Compound  Space group  System  Method  Remark  Result
bare Ir(111) substrate  -  ordered monolayer of the sulfonic acid C6H6O3S (R-SO3H → RSO3* + ½ H2, R = phenyl), surface density 4.49 molecules per nm², 2 in each cell  BEEF-vdW on rev-vdW-DF2 geometries  not checked against measurements; a thicker slab probably binds a little more strongly  energy of reaction per attached molecule starting from the unfunctionalised substrate and the gas (negative if downhill) -0.58 eV
BiSbTe3  P2/m  substitutional palladium impurity at the antimony site (PdSb), ordered structure, atoms exchanged with the bulk elements  rev-vdW-DF2 with HSE06 band edges  an unsure finite-size correction; not checked against measurements  formation energy with the Fermi level at midgap 0.42 eV; lowest-formation-energy charge state at midgap -1 e
bare amorphous Al2O3  -  one impact of a neutral 25 eV Ar atom, incident along the normal, on a line that passes 0.79 Å from O 0.6 Å below the top and 0.88 Å from Al 1.2 Å below the top, slab at 0 K, depths below the host's highest atom, negative above it  r²SCAN molecular dynamics  one trajectory, not a mean; a learned potential made the glass  change in potential energy ΔU at t = 1.2 fs -0.02 eV; change in potential energy ΔU at t = 7.1 fs 0.14 eV; change in potential energy ΔU at t = 13.1 fs 1.56 eV; change in potential energy ΔU at t = 19.5 fs 6.66 eV; change in potential energy ΔU at t = 27.5 fs 13.51 eV; change in potential energy ΔU at t = 31 fs 13.19 eV
Cu  Fm-3m  cleavage fracture on a (111) plane decorated with Bi_Cu substitutional defects, Bi coverage of the plane 18.09 atoms nm⁻² or 1 per primitive 1×1 cell, no net cell charge, cleavage through a 2.06 Å interlayer gap  r2SCAN  the guests by themselves already part the crystal  traction at a rigid opening displacement of 2.2 Å 1.71 GPa
(100)-oriented Si0.5Ge0.5 (2×1 surface reconstruction, termination of 1 H/dimer atom)  -  recoil ejection of H from the surface, 50° off-normal (outward) kick at a random open azimuth to the topmost H with 1 H-Ge bond to the surface, 4.046 eV, one trajectory, 1.22 nm² cell, 0 K  r²SCAN molecular dynamics  -  normal kinetic energy of the H atom at 3.5 fs 0.69 eV; normal kinetic energy of the H atom at 10.19 fs 0.13 eV; normal kinetic energy of the H atom at 22.13 fs 0.07 eV; normal kinetic energy of the H atom at 38.02 fs 0.04 eV; normal kinetic energy of the H atom at 56.94 fs 0.03 eV
OH on fluorine-treated hexagonal La2O3(0001), F density 15.0 nm⁻²  -  molecularly adsorbed at 0.83 per nm²  r²SCAN+rVV10  one of several forms of this termination; the surface is metastable, as it has a lower form; a bond of the surface opens  deformation energy of the substrate 2.61 eV; energy cost of distorting the adsorbate from its free geometry to its adsorbed geometry 0.01 eV; adsorbate-surface interaction energy E_int at the adsorbed geometry -4.26 eV; nonlocal correlation contribution to the adsorption energy (dispersion) -0.08 eV; adsorption ΔZPE 0.13 eV; highest harmonic wavenumber of the adsorbate 3812 cm-1
amorphous In-Zn oxide (In:Zn = 1:3)  -  Zn atom (bonded to 4 O; 3.27 Å from the defect) at an O vacancy with one H 4.1 Å away (charge -1; as H on metal; the missing O was bonded to 1 In and 3 Zn; the metals nearest to the vacant site are In at 1.4 Å, Zn at 1.8 Å, Zn at 2.1 Å, Zn at 2.7 Å and Zn at 3.3 Å)  HSE06 on r²SCAN geometries  such values missed their lab check; a learned potential made the glass; it may ionize in a larger cell; metals trap two of the electrons, and in HSE06 such forms are almost never as stable as charge +1  zinc-67 quadrupolar coupling C_Q 20.1 MHz
amorphous phase of In-Ga-Zn-O with 1:3:6 cation stoichiometry  -  O atom (bonded to 1 Ga and 2 Zn; to 1 Ga and 3 Zn without the defect; 2.61 Å from the defect) at an O vacancy holding one H (charge +1; as H on metal; the missing O was bonded to 1 Ga and 3 Zn; nearest metals Zn at 1.8 Å, Zn at 1.8 Å, Zn at 2.7 Å, Zn at 2.9 Å and Ga at 2.9 Å)  LAK on r²SCAN geometries  such values missed their lab check; a learned potential made the glass; includes a lasting rearrangement of the glass  ¹⁷O C_Q 4.32 MHz
slab model of the monoclinic Hf0.5Zr0.5O2 (001) surface (P21/c, free-standing, 6 cation layers)  -  alternate Hf and Zr planes, 2×1 cell, no passivation, 2 Sc for Hf and 1 V_O per 53 Å² of cell area, dopants in the topmost cation layer of the face with the lower vacuum level before doping  r²SCAN+rVV10  not checked against measurements  average bond-vector distortion on doping, cation layer 1 counted from the higher-vacuum-level face of the undoped film 0.01 Å; average bond-vector distortion on doping, cation layer 2 counted from the higher-vacuum-level face of the undoped film 0.01 Å; average bond-vector distortion on doping, cation layer 3 counted from the higher-vacuum-level face of the undoped film 0.02 Å; average bond-vector distortion on doping, cation layer 4 counted from the higher-vacuum-level face of the undoped film 0.04 Å; average bond-vector distortion on doping, cation layer 5 counted from the higher-vacuum-level face of the undoped film 0.12 Å; average bond-vector distortion on doping, cation layer 6 counted from the higher-vacuum-level face of the undoped film 0.59 Å
bare GaN(10-10)  -  gain peak (mostly the antisymmetric deformation of CH3 bonded to Si) in the infrared difference spectrum (after less before, reacting groups only, field normal to the surface, 20 cm-1 line width) of the step SiMe3(NMe2) → SiMe3* + NMe2*, 1.0 nm² cell  r²SCAN+rVV10  the product may have lower forms  harmonic frequency 1470 cm-1
amorphous Al2O3 on amorphous SiO2  -  O atom (bonded to 3 Si at 1.76 to 1.78 Å; 4.3 Å from the defect's centre; 3.0 Å into the amorphous SiO2 from the interface) at an O vacancy (charge +2; 4.8 Å into the amorphous SiO2 from the interface) in a stack  PBEsol ΔSCF on HSE06 geometries  atoms' shifts narrowly missed their lab check; one small model of the interface; atoms move off their sites; includes this model's interface dipole  E_B − ⟨E_B⟩ for O 1s (average taken inside the amorphous Al2O3 without the defect) 3.26 eV; initial-state (IS) core-level shift ΔE_IS of O 1s, with the mean binding energy inside the defect-free amorphous Al2O3 taken as zero 3.05 eV; O 1s CLS, screening part (ref. mean line inside defect-free a-Al2O3) 0.21 eV
N_O with added H near the a-Al2O3/a-In3GaZn2O8 interface  -  0.1 Å deep in a-In3GaZn2O8, measured from interface 1  HISS  one site in one model; a metastable level in HSE06; the glass itself may hold the carrier; the same calculation in HSE06 missed its lab check  thermodynamic transition level ε(+1/0) relative to the valence band maximum of amorphous In3GaZn2O8 0.86 eV